Simulation summary

r2SCAN-L gives 3R-NbSe2 (No. 160) (-1.5% uniaxial deformation along [11-20]) a density of states within about 0.2 eV of the Fermi energy of 0.956 states/eV per atom and an average electron speed at the Fermi level of 2.225 10⁵ m/s.
r2SCAN+rVV10 predicts that SnZnSe2 (P63mc) has a direction-averaged hole mass m_h (harmonic mean) of 0.392 m₀.
LDA predicts that In2Ga2STe3 (No. 156) (ε_biax = -1.5% in the (0001) plane) has an E_strain of 3.666 meV/atom and an average in-plane stress (σ_xx + σ_yy)/2 (tensile > 0) of -1.371 GPa.
r²SCAN predicts that HgAlTeI (No. 156) has an electron effective mass m* of 0.32 m₀.
r²SCAN predicts that Hg3ZnSTe3 (No. 160) has a volume of 31 Å³/atom.
r2SCAN+D3(BJ) predicts that SrRuTeO6 (No. 149) (at p = 10 GPa) has a volume of 13 Å³/atom.
SG4 predicts that WPtCd (No. 129) (ε_biax = -3% in the (001) plane) has a volume of 16 Å³/atom.
PET-OMAD-S (machine-learned potential) gives LaAlSi (No. 109) a B_0 of 79 GPa.